Computed values

1. α-quartz SiO2 (P3221), S on O's site next to a vacancy of Si, charge -1, spin 1/2, about C1 symmetry, nucleus: S with 1 O at 1.63 Å and 1 Si at 2.26 Å, part of the defect and with the most spin: DD-PBE0 on HSE06 geometries (remark: this charge is never the stable one; the isotropic part lacks core polarization) isotropic ³³S hyperfine coupling a 93.2 MHz, axial ³³S hyperfine coupling b (A∥ = a + 2b) 67.2 MHz